First-principles data

PET-OMat-S (machine-learned potential) run on Hf4TiN5 (C2/m), neutral Hf vacancy (site 2 of 2), 30-atom cell, from the pure elements finished: formation enthalpy = 2.0 eV